crystal  space group  case  method  remark  net spin moment [μB per atom]
TbB<sub>2</sub> (terbium boride)  -  thin film exposing the (11-20) face, about 8 Å thick  DFT (PBEsol)  -  2.0
intermetallic RuCoNiAl  -  thin film exposing the (100) face, about 7 Å thick, with Pt for the outermost Al  HSE12s  -  1.3
intermetallic Fe<sub>3</sub>Ni<sub>2</sub>Pt<sub>4</sub>  Imm2  -  r2SCAN meta-GGA  -  1.4
intermetallic IrCo<sub>3</sub>Ni  R3m  -  BEEF-vdW  -  1.2
intermetallic NiCu  Pnma  (100) surface plane, 3.5 Å film  HSE06 hybrid DFT  -  0.4
BaRhBiO<sub>6</sub> (barium rhodium bismuth oxide)  P312  (11-20) surface plane, 10.8 Å film  DFT (PBEsol)  -  0.1
ScTi2Fe3  P4/mmm  (110) surface, 12.5 Å film  optPBE-vdW  -  0.3
MnCoPt2Ni2  P2/m  (001) surface, 12.7 Å film  HISS  -  1.5
Mn2NPY  Cmcm, no. 63  (1 0 0) surface, 7.1 Å slab  SOGGA  -  1.0
AgMnO<sub>2</sub> (silver manganese oxide)  C2/m  (010) surface plane, 8.6 Å film  r2SCAN meta-GGA  not the ground state  1.0
Ba<sub>2</sub>TiMnSe<sub>6</sub> (barium titanium manganese selenide)  -  thin film exposing the (10-10) face, about 12 Å thick  HISS  not the ground state  0.3
intermetallic Ru<sub>4</sub>FeAl<sub>5</sub>  P4/mmm  (110) surface plane, 6.3 Å film  HSE06 hybrid DFT  -  0.3
intermetallic MnCo  Pm-3m  -  DFT (PBEsol)  -  2.0
TbAgTe<sub>2</sub> (terbium silver telluride)  P-42<sub>1</sub>m  (100) surface plane, 6.9 Å film  HISS  not the ground state  1.5
CoPdNi4  P4mm  -  MS-B86bl  -  0.8
intermetallic AgRh<sub>3</sub>Ni<sub>4</sub>Pt  Cm  -  HSE06 hybrid DFT  doubtful: the cell isn't fully relaxed  0.9
CaMnF6  Fm-3m  (001) surface, 8.1 Å film  HSE06 hybrid DFT  -  0.4
MnS<sub>2</sub> (manganese sulfide)  R-3m  nanosheet, 1 layer  rVV10+SOC  -  1.0
intermetallic Nb<sub>2</sub>Co<sub>3</sub>Sn  P6<sub>3</sub>/mmc  (10-10) surface plane, 4.3 Å film  DFT (PBEsol)  -  0.2
intermetallic Co<sub>4</sub>PdNi  P3m1  (11-20) surface plane, 3.8 Å film  r2SCAN meta-GGA  -  1.5
HfTiMoNi  -  (110) film, about 9 Å thick, with Co for the outermost Ni  r2SCAN meta-GGA  doubtful  0.1
intermetallic WCo<sub>4</sub>Al  P-3m1  (10-10) surface plane, 12.0 Å film  HISS  -  1.3
HfIrCoAl  F-43m  (110) surface, 8.7 Å film  HSE06 hybrid DFT  -  0.3
NiTaO4  I41md  (110) surface, 11.6 Å film  DFT (PBEsol)  -  0.2